Computed values

At the HSE06-D3(BJ)//r2SCAN+rVV10 with a ωB97M-V cluster correction level, the reaction AlCl3(g) → AlCl2* + Cl* (dissociative adsorption) at the two atoms of one dimer (bare Si and bare Si) on H-terminated Si(001)-2×1 (except at the reaction site) (2.36 nm² cell) (remark: not checked against measurements) shows an adsorption energy before reaction (negative if bound) of -2.39 eV and a reaction energy (from the separated reactants to the product) of -2.24 eV. According to r2SCAN+rVV10, the etch step (*O)2SiF(OH) + H2O(g) → (*O)SiF(OH)2 + *OH (H2O breaking the Si-O back bond) on amorphous SiO2 with 4.1 OH per nm² (at a site where one Si atom starts bonded to F at 1.59, O at 1.59, O at 1.61, O at 1.63 Å, 1.45 nm² cell) (remark: not checked against measurements; one patch of a glass that a learned potential made; one site of one small amorphous model; the reference surface relaxed to a lower form; the surface is metastable, as it has a lower form) has an adsorption energy before reaction (negative if bound) of -0.82 eV, a reaction energy (from the separated reactants to the product) of -0.16 eV and a reaction energy (from the separated reactants to the product, at the best site found) of -0.52 eV.